First-principles data

apatite-type Pb$_3$Y$_2$Si$_3$O$_{12}$, temperature: 300 | Boltzmann equation in PET-MAD, on a structure that the potential relaxed and DFT didn't | mean width of the phonons, as a share of their frequency, at 300 K by the Boltzmann equation in a learned potential 18.57 %
B2O3 (Pnn2), temperature: 300 | Boltzmann equation in PET-MAD, on a structure that the potential relaxed and DFT didn't | mean width of the phonons, as a share of their frequency, at 300 K by the Boltzmann equation in a learned potential 17.80 %
Y$_2$Ti$_2$O$_7$ (Fd$\bar{3}$m), temperature: 300 | Boltzmann equation in PET-MAD, on a structure that the potential relaxed and DFT didn't | mean width of the phonons, as a share of their frequency, at 300 K by the Boltzmann equation in a learned potential 16.10 %
KTlCu$_2$O$_2$ (P$\bar{4}$m2), temperature: 300 | Boltzmann equation in PET-MAD, on a structure that the potential relaxed and DFT didn't | mean width of the phonons, as a share of their frequency, at 300 K by the Boltzmann equation in a learned potential 8.92 %
CsInWO$_4$Br$_2$ (C2/m), temperature: 300 | Boltzmann equation in PET-MAD, on a structure that the potential relaxed and DFT didn't | mean width of the phonons, as a share of their frequency, at 300 K by the Boltzmann equation in a learned potential 10.72 %
La3BiSe3 (Pm-3m), temperature: 300, grain: 50 | Boltzmann equation in PET-MAD, on a structure that the potential relaxed and DFT didn't | mean width of the phonons, as a share of their frequency, at 300 K by the Boltzmann equation in a learned potential 14.53 %
NaBaI$_3$ (Pnma), temperature: 300 | Boltzmann equation in PET-MAD, on a structure that the potential relaxed and DFT didn't | mean width of the phonons, as a share of their frequency, at 300 K by the Boltzmann equation in a learned potential 9.20 %
CuCdGe3As5 (Cc), temperature: 300 | Boltzmann equation in PET-MAD, on a structure that the potential relaxed and DFT didn't | mean width of the phonons, as a share of their frequency, at 300 K by the Boltzmann equation in a learned potential 1.07 % | share of the lattice thermal conductivity that is tunnelling between modes at 300 K by the Boltzmann equation in a learned potential 3.92 % | share of the heat-carrying phonons' scattering that is by four-phonon collisions at 300 K by the Boltzmann equation in a learned potential 8.7 % | free path beyond which half of the heat is carried at 300 K by the Boltzmann equation in a learned potential 111.4 nm
Bi$_2$Se$_2$O$_9$ (P2$_1$/c), temperature: 300 | Boltzmann equation in PET-MAD, on a structure that the potential relaxed and DFT didn't | mean width of the phonons, as a share of their frequency, at 300 K by the Boltzmann equation in a learned potential 19.50 %
K4LiGaV4O14 (P-4), temperature: 300 | Boltzmann equation in PET-MAD, on a structure that the potential relaxed and DFT didn't | mean width of the phonons, as a share of their frequency, at 300 K by the Boltzmann equation in a learned potential 11.66 %
CrF$_2$ (P4$_2$/mnm), temperature: 300 | Boltzmann equation in PET-OMat, on a structure that the potential relaxed and DFT didn't | mean width of the phonons, as a share of their frequency, at 300 K by the Boltzmann equation in a learned potential 3.37 % | share of the lattice thermal conductivity that is tunnelling between modes at 300 K by the Boltzmann equation in a learned potential 4.10 % | share of the heat-carrying phonons' scattering that is by four-phonon collisions at 300 K by the Boltzmann equation in a learned potential 18.8 % | free path beyond which half of the heat is carried at 300 K by the Boltzmann equation in a learned potential 12.7 nm
Pb$_2$CrVO$_7$F (P2$_1$), temperature: 300 | Boltzmann equation in PET-MAD, on a structure that the potential relaxed and DFT didn't | mean width of the phonons, as a share of their frequency, at 300 K by the Boltzmann equation in a learned potential 12.03 %
KAsS$_2$ (C2/c), temperature: 300 | Boltzmann equation in PET-MAD, on a structure that the potential relaxed and DFT didn't | mean width of the phonons, as a share of their frequency, at 300 K by the Boltzmann equation in a learned potential 9.72 %
CsRbBi2 (P21), temperature: 300 | Boltzmann equation in PET-MAD, on a structure that the potential relaxed and DFT didn't | mean width of the phonons, as a share of their frequency, at 300 K by the Boltzmann equation in a learned potential 9.17 %
KNiO$_2$ (P$\bar{1}$), temperature: 300 | Boltzmann equation in PET-OMat, on a structure that the potential relaxed and DFT didn't | mean width of the phonons, as a share of their frequency, at 300 K by the Boltzmann equation in a learned potential 2.40 % | share of the lattice thermal conductivity that is tunnelling between modes at 300 K by the Boltzmann equation in a learned potential 19.00 % | share of the heat-carrying phonons' scattering that is by four-phonon collisions at 300 K by the Boltzmann equation in a learned potential 8.0 % | free path beyond which half of the heat is carried at 300 K by the Boltzmann equation in a learned potential 8.3 nm
Cs$_2$WO$_2$F$_4$ (Imm2), temperature: 300 | Boltzmann equation in PET-MAD, on a structure that the potential relaxed and DFT didn't | mean width of the phonons, as a share of their frequency, at 300 K by the Boltzmann equation in a learned potential 26.30 %
HgBe3Br8 (Cc), temperature: 300 | Boltzmann equation in PET-MAD, on a structure that the potential relaxed and DFT didn't | mean width of the phonons, as a share of their frequency, at 300 K by the Boltzmann equation in a learned potential 10.60 %
Tl$_2$InAsS$_3$ (P2$_1$3), temperature: 300 | Boltzmann equation in PET-MAD, on a structure that the potential relaxed and DFT didn't | mean width of the phonons, as a share of their frequency, at 300 K by the Boltzmann equation in a learned potential 9.83 %
CsSe3 (Pbca), temperature: 300 | Boltzmann equation in PET-MAD, on a structure that the potential relaxed and DFT didn't | mean width of the phonons, as a share of their frequency, at 300 K by the Boltzmann equation in a learned potential 18.52 %
LuV(BO$_3$)$_2$ (R$\bar{3}$), temperature: 300, grain: 50 | Boltzmann equation in PET-OMat, on a structure that the potential relaxed and DFT didn't | mean width of the phonons, as a share of their frequency, at 300 K by the Boltzmann equation in a learned potential 1.44 % | share of the lattice thermal conductivity that is tunnelling between modes at 300 K by the Boltzmann equation in a learned potential 4.13 % | share of the heat-carrying phonons' scattering that is by four-phonon collisions at 300 K by the Boltzmann equation in a learned potential 3.8 % | free path beyond which half of the heat is carried at 300 K by the Boltzmann equation in a learned potential 50.8 nm
RbTl$_3$V$_2$O$_6$ (Pm), temperature: 300 | Boltzmann equation in PET-OMat, on a structure that the potential relaxed and DFT didn't | mean width of the phonons, as a share of their frequency, at 300 K by the Boltzmann equation in a learned potential 9.60 %
K$_2$MgTiO$_4$ (Pca2$_1$), temperature: 300 | Boltzmann equation in PET-MAD, on a structure that the potential relaxed and DFT didn't | mean width of the phonons, as a share of their frequency, at 300 K by the Boltzmann equation in a learned potential 9.20 %
TlCuO (I$\bar{4}$m2), temperature: 300 | Boltzmann equation in PET-MAD, on a structure that the potential relaxed and DFT didn't | mean width of the phonons, as a share of their frequency, at 300 K by the Boltzmann equation in a learned potential 12.57 %
RbKWO$_2$F$_4$ (Ama2), temperature: 300 | Boltzmann equation in PET-MAD, on a structure that the potential relaxed and DFT didn't | mean width of the phonons, as a share of their frequency, at 300 K by the Boltzmann equation in a learned potential 9.40 %